First-principles data

Zn₂₀Co₂Zr in Fd-3m; DFT (r2SCAN); bulk modulus: 116 GPa
BaAgZnBi2 in I-4m2; r2SCAN+rVV10; density: 8.37 g/cm³
Fe₉Hf₂Y in R-3m; DFT (r2SCAN); energy of formation: -0.14 eV/atom
C8H8N6O3 in P-1; hybrid DFT (HSE06); theoretical least direct gap: 3.58 eV; theoretical band gap with spin-orbit coupling: 3.47 eV
Mo₃NaSe₃ in P6₃/m; DFT (r2SCAN); volume: 21.4 Å³/atom
LaNi2In in Pmma; DFT (r2SCAN); reflectance (450 nm): 52 %; reflectance (550 nm): 54 %; reflectance (633 nm): 53 %; reflectance (650 nm): 53 %
Rh₄La₃CaO₁₂ in Pm; DFT (r2SCAN); magnetisation: 0.047 T; spin polarisation at Fermi level: -83 %
NiIr2Zn8 in Immm; DFT (r2SCAN); states at the Fermi level per eV per atom of its element (Ni 3d): 0.45; states at the Fermi level per eV per atom of its element (Ir 5d): 0.40; states at the Fermi level per eV per atom of its element (Zn 3d): 0.008
PuPdCsCl₆ in P312; r2SCAN+U; magnetisation: 0.11 T
NdRbTe₂ in R-3m; r2SCAN+rVV10; bulk over shear modulus: 1.66; longitudinal sound speed: 3.23 km/s; transverse sound speed: 1.87 km/s; mean sound speed: 2.07 km/s; Debye temperature: 182 K; minimum lattice thermal conductivity: 0.34 W/(m K)
SnPd in P6₃/mmc; DFT (r2SCAN); permittivity at 633 nm (ε1): -8.7; permittivity at 633 nm (ε2): 14
PmCeCl₅ in P2₁/m; r2SCAN+U; mean Bader charge (Ce): 1.84 e; mean Bader charge (Pm): 1.90 e; mean Bader charge (Cl): -0.75 e